DFT results

When the Yb_Ni[0] defect in C15 YbNi2 (24-atom supercell, Yb-rich conditions) is calculated with r²SCAN, the defect formation enthalpy ΔH_f is 1.39 eV. When the V_Pd[0] defect in Ca3Pd4Al4 in I-42m, tetragonal (33-atom supercell, referenced to the pure elements) is calculated with PET-OMAD-S (machine-learned potential), the defect formation enthalpy ΔH_f is 1.54 eV. When the O_i[0] defect in SnSi11 in P31m, trigonal (36-atom supercell, Si-rich conditions) is calculated with HSE (remark: doubtful: it includes the strain energy of another functional's geometry), the defect formation enthalpy ΔH_f is -2.67 eV. When the V_Te[0] defect in scandium monotelluride in P4/nmm, tetragonal (32-atom supercell, Sc-rich conditions) is calculated with HSE (remark: doubtful: it includes the strain energy of another functional's geometry), the defect formation enthalpy ΔH_f is 0.94 eV. We ran r²SCAN on a neutral Pd-on-Al antisite in BaPd2Al in R-3m (52-atom cell, from the pure elements) and found that its defect formation enthalpy ΔH_f is 0.89 eV. We ran r²SCAN+SOC on the Pd_Au[0] defect in Pd2AuZn3 in P4/mmm, tetragonal (24-atom supercell, referenced to the pure elements) (remark: doubtful: it includes the strain energy of another functional's geometry) and found that its defect formation enthalpy ΔH_f is -0.73 eV. We ran MACE-MPA-0+D3(BJ) (machine-learned potential) on the V_Ba[0] defect in BaO6Br2 in C2/c, monoclinic (36-atom supercell, referenced to the pure elements) and found that its defect formation enthalpy ΔH_f is 9.62 eV. We ran GGA-PBEsol on the V_Ba[0] defect (6-fold site) in Ba2Ta2O7 in Cmcm, orthorhombic (44-atom supercell, referenced to the pure elements) and found that its defect formation enthalpy ΔH_f is 10.29 eV. When the V_O[0] defect (next to 1 Ca and 1 Sn) in Ba4CaSn3O12 in Im-3m, cubic (40-atom supercell, referenced to the pure elements) is calculated with GGA-PBEsol, the defect formation enthalpy ΔH_f is -0.08 eV. We ran HSE on the V_P[0] defect in Bi3PS3 in P21/m, monoclinic (28-atom supercell, referenced to the pure elements) (remark: doubtful: it includes the strain energy of another functional's geometry) and found that its defect formation enthalpy ΔH_f is 1.36 eV. When the Nb_Ga[0] defect in Ba2GaNbO6 in P4/mmm, tetragonal (40-atom supercell, referenced to the pure elements) is calculated with r²SCAN-L (remark: doubtful: it includes the strain energy of another functional's geometry), the defect formation enthalpy ΔH_f is -2.69 eV. We ran SevenNet-0 (machine-learned potential) on the H_i[0] defect in La2Zn3MnGe4 in P-4m2, tetragonal (30-atom supercell, referenced to the pure elements) and found that its defect formation enthalpy ΔH_f is 0.02 eV.